{"formula": "RuAgCu2", "sg": "P3m1", "case": "(11-20) surface, 5.3 Å film", "xc": "r2SCAN", "net magnetic moment [μB per atom]": 0.1}